| Formula | Case | Theory | Remark | Result |
|---|---|---|---|---|
| bare Ru(0001) | band of the up-and-down vibration of H bonded to three Ru (one mode per cell) at the reacting site after the step RuCp2 → C10H9Ru* + H* (RuCp2 dissociates at a C-H bond of a ring), 1.0 nm² cell | DFT-PBEsol | such values missed their lab check in r2SCAN+rVV10; the product may have lower forms | harmonic frequency 1157 cm^-1 |
| solid C8H18Cl2N2Sb2 (SMILES CC(C)(C)[N]1[Sb]2([Cl])=[Sb]1([Cl])[N]2C(C)(C)C) | P21/c phase, molecular solid, 12 formula units in each primitive cell | r2SCAN-D4//rev-vdW-DF2 | the same calculation in rev-vdW-DF2 missed its lab check on differences between like compounds; the crystal's bond lengths may be wrong, to judge by measurements; the molecule's bonding changes as it leaves the crystal; the crystal's structure is less sure, from a coarse mesh | electronic energy change on sublimation (no vibrational terms) 97.0 kJ/mol; ΔH_sub(298 K) estimated as ΔE_static − 2RT 92.0 kJ/mol; D4 dispersion contribution to the static sublimation energy 68.5 kJ/mol |